compound & case & method & remark & result \\
\hline
amorphous In-Ga-Zn-O (In:Ga:Zn = 5:1:3) & In atom (bonded to 5 O; 3.70 Å from the defect) at an O vacancy holding two H (charge +2; as one H on metal and a hydroxyl; the missing O was bonded to 3 In and 1 Ga; nearest metals Ga at 1.8 Å, In at 2.3 Å, In at 2.3 Å, In at 2.3 Å and In at 3.5 Å) & LAK on r2SCAN geometries & such values missed their lab check, which had only other elements; a learned potential made the glass & quadrupole coupling C_Q of ¹¹⁵In -293 MHz \\
ZrCp(NMe2)3 adsorbed on bare anatase TiO2(101) & 0.52 intact molecules per nm² & r2SCAN+rVV10 & - & shortest bond from adsorbate Zr to surface O 2.35 Å; shortest bond from adsorbate N to surface Ti 2.08 Å; largest change in Zr-N bond length on adsorption 0.335 Å; largest change in Zr-C bond length on adsorption 0.083 Å; largest change in C-N bond length on adsorption 0.029 Å \\
monoclinic Ga$_2$O$_3$ & vacancy–Mg complex (v$_\text{O}$–Mg$_\text{Ga}$), charge 0, spin 1/2, on the O site with 3 Ga at a mean 1.91 Å and the Ga site with 6 O at a mean 2.00 Å, about C1 symmetry, nucleus: Mg with 5 O at 1.96 to 2.11 Å, part of the defect, 3.45 Å from the atom with the most spin & PBEsol on HSE06 geometries & this charge is never the stable one & quadrupole coupling eQVzz/h of ²⁵Mg 12.6 MHz; net spin on the atom (in its Voronoi cell) 0.051 electrons \\
monoclinic HfO$_2$ & Hg on the Hf site (Hg$_\text{Hf}$), total spin moment of 1 μB in the +1 charge state and 0 μB in the 0 charge state & DFT-HSE06 & such values missed their lab check & relaxation energy (charge +1, from the geometry of charge 0) 0.86 eV; Huang Rhys factor (charge +1, from the geometry of charge 0) 48; effective phonon energy (charge +1, along the +1/0 configuration coordinate) 13 meV; relaxation energy (charge 0, from the geometry of charge +1) 1.25 eV; Huang Rhys factor (charge 0, from the geometry of charge +1) 70; effective phonon energy (charge 0, along the +1/0 configuration coordinate) 15 meV \\
(10-14) facet of MgCl$_2$ & reaction Mg* + 2 Cl* + H2(g) → Mg vacancy + MgHCl(g) + HCl(g) at a top Mg atom (originally bonded to 5 Cl), surface area of 1.56 nm² per cell & RPBE//r2SCAN+rVV10 & r2SCAN+rVV10 missed its lab check on which materials etch & overall reaction energy per atom removed 3.70 eV \\
[VF$_3$(H$_2$O)$_3$]− in water & six-coordinate octahedral, total spin 3/2 & ωB97M-V/SMD//B3LYP-D4 with 12 explicit outer waters & - & total intrinsic atomic orbital charge on the outer waters -0.27 e \\
Ge substituting for one Al atom at a depth of 1.1 Å in Al-terminated Al$_3$Ti(110) & - & RPBE on rescaled rev-vdW-DF2 geometries & the same calculation in rev-vdW-DF2 missed its lab check on pure metals & substitution energy (Ge taken from solid Ge, Al returned to solid Al) -0.18 eV; segregation energy (from the like site 4.0 Å deep, negative if this site is favored) -0.04 eV \\
β-Si$_3$N$_4$(0001) with NH$_2$ and NH coverages of 6.0 and 6.0 nm⁻² & band of the rock of NH2 bonded to N (mixed with the bend of NH bonded to Mo and N; one mode per cell) at the reacting site after the step N-MoF5* + N2H4 → N-MoF4(NHNH2)* + HF (earlier: MoF6 binds at N-H and loses F as HF; one surface proton had also moved), in-plane cell area of 1.5 nm² & r2SCAN+rVV10 & not checked against measurements; the product may have lower forms & infrared intensity (per cell, field normal to the surface) 18 km/mol \\
MgO & magnesium divacancy (v$_\text{Mg}$–v$_\text{Mg}$), most stable geometry for each charge state & DD-r2SCAN & the pair may not be bound; the supercell may bias an open shell's anisotropy; not checked against measurements & slope of the formation energy with tensile biaxial strain in the (001) plane (charge -3, Fermi level at the valence band top, minimum over orientations) -171 meV/%; slope of the formation energy with tensile biaxial strain in the (001) plane (charge -3, Fermi level at the valence band top, maximum over orientations) -155 meV/%; slope of the formation energy with tensile strain under uniaxial stress along [110] (charge -3, Fermi level at the valence band top, minimum over orientations) -94 meV/%; slope of the formation energy with tensile strain under uniaxial stress along [110] (charge -3, Fermi level at the valence band top, maximum over orientations) -52 meV/% \\
amorphous In-Ga oxide (In:Ga = 2:1) & In atom (with a share of the trapped electrons; neighbours O at 2.08, 2.10 and 2.12 Å; nearest metal In at 2.90 Å; 3.64 Å from the defect) at interstitial H (charge -1; as a hydroxyl; nearest metals Ga at 2.3 Å, In at 2.6 Å, Ga at 2.7 Å, In at 3.0 Å and Ga at 3.5 Å) & DFT-r2SCAN & not checked against measurements; a learned potential made the glass; it may ionize in a larger cell; metals trap two of the electrons, and in HSE06 such forms are almost never as stable as charge +1; includes a lasting rearrangement of the glass; without the cell's charged background, about 0.2 eV higher per unit of positive charge; with the core hole its sign may differ & initial-state In 1s binding-energy shift (relative to its element's mean in the defect-free film) -0.04 eV; initial-state In 1s binding-energy shift (relative to the same atom without the defect) -0.31 eV \\
dissociation of PtBr$_4$ into PtBr$_3$ and Br in the gas phase & - & ωB97M-V//ωB97X-D3(BJ) & not checked against measurements; a ground state's spin is unsure & bond dissociation energy at 0 K 1.22 eV \\
amorphous In-Zn oxide (In:Zn = 2:1) & O atom (bonded to 2 In and 2 Zn; 3.09 Å from the defect) at interstitial H (charge +1; as a hydroxyl; nearest metals In at 2.6 Å, In at 2.6 Å, Zn at 2.7 Å, Zn at 2.8 Å and Zn at 3.0 Å) & LAK on r2SCAN geometries & such values missed their lab check; a learned potential made the glass; includes a lasting rearrangement of the glass & quadrupole coupling C_Q of ¹⁷O 2.49 MHz \\
amorphous SiO2 with 4.1 OH per nm² & loss peak (mostly the bend of OH bonded to Si; the higher in wavenumber of 2 such) in the infrared difference spectrum (after less before, reacting groups only, field normal to the surface, 20 cm-1 line width) of the step O-H* + O-Hf(C5H5)(NMe2)2* → (O)2Hf(C5H5)(NMe2)* + HNMe2 (earlier: HfCp(NMe2)3 binds at O-H and loses NMe2 as HNMe2), 1.5 nm² cell & r2SCAN+rVV10 & such values missed their lab check in r2SCAN+rVV10; one small patch, and a learned potential made the glass; the product may have lower forms & harmonic wavenumber 1154 cm-1 \\
H_fcc/Ru(0001) at θ_H = 1 & surface Ru atom (bonded to 2 H and 9 Ru, and to Mo of the adsorbate; 0.7 Å above the adsorbate-free surface's top heavy atom) beside reacted Mo(NMe2)4 (turned into C8H25MoN4 (with H from the slab, on Ru)), areal coverage of 0.99 per square nanometer & RPBE ΔSCF on r2SCAN+rVV10 geometries & its lab check passed, but had no case like this; other products may be lower & core-level Ru 3d5/2 binding energy (from the Fermi level, calibrated to one measured line) 279.99 eV; core-level Ru 3d5/2 binding-energy shift (relative to the substrate's own line) -0.01 eV \\
gas-phase oxidative addition of SiH$_2$Cl$_2$ to Ir(CH$_2$CHCH$_2$)(CO)$_3$ to form Ir(CH$_2$CHCH$_2$)(SiH$_2$Cl)Cl(CO)$_3$ & - & r2SCAN-D4//ωB97X-D3(BJ) & the same calculation in ωB97M-V missed its lab check on activation energies & activation enthalpy at 298 K (from separated reactants, singlet path) 112.9 kJ/mol \\
pseudomorphic Nb on Al(110) & - & r2SCAN+rVV10 & - & biaxial misfit strain (positive if stretched) (against fcc (110) at the same volume per atom) -3.9 % \\